DFT-r2SCAN run on trigonal cesium potassium copper fluoride Cs₃KCu₂F₉ (No. 164) finished: heat of formation = -2.48 eV atom⁻¹
r²SCAN+rVV10 run on orthorhombic cesium lithium silver chloride CsLiAgCl₃ (No. 63) finished: heat of formation = -1.70 eV atom⁻¹
DFT-r2SCAN run on Cs2NbF7 (C2/c) finished: heat of formation = -3.36 eV atom⁻¹
r²SCAN+rVV10 run on hexagonal Cm₂Cu₂I (No. 187) finished: heat of formation = -0.57 eV atom⁻¹
r²SCAN+rVV10 run on tetragonal Rb₄LuSbCl₁₂ (No. 123) finished: heat of formation = -2.00 eV atom⁻¹
DFT-r2SCAN run on orthorhombic manganese gold germanide Mn₂AuGe₂ (No. 51) finished: heat of formation = -0.07 eV atom⁻¹
DFT-r2SCAN run on tetragonal CaRu₂GeSi (No. 107) finished: heat of formation = -0.68 eV atom⁻¹
DFT-r2SCAN run on Sc5PdPt2 (Pbam) finished: heat of formation = -0.93 eV atom⁻¹
DFT-r2SCAN run on rhombohedral lithium barium cadmium germanide Li₂BaCd₂Ge₂ (No. 166) finished: heat of formation = -0.47 eV atom⁻¹
DFT-r2SCAN run on monoclinic Ti₄V₃ intermetallic (No. 11) finished: heat of formation = 0.00 eV atom⁻¹
r²SCAN+rVV10 run on rhombohedral thallium mercury thorium bromide Tl₂HgThBr₆ (No. 146) finished: heat of formation = -1.28 eV atom⁻¹
r²SCAN+rVV10 run on monoclinic bismuth scandium sulfide BiScS₂ (No. 13) finished: heat of formation = -1.44 eV atom⁻¹
DFT-r2SCAN run on monoclinic Ca₂Mg₆Zn intermetallic (No. 12) finished: heat of formation = -0.05 eV atom⁻¹
DFT-r2SCAN run on monoclinic MgAu₇Ga₂Bi₂ intermetallic (No. 12) finished: heat of formation = -0.14 eV atom⁻¹
r²SCAN+U run on orthorhombic Ni₂(O₃)(SO₄) (No. 31) finished: heat of formation = -0.92 eV atom⁻¹
DFT-r2SCAN run on CaMgSi (Pnma) finished: heat of formation = -0.50 eV atom⁻¹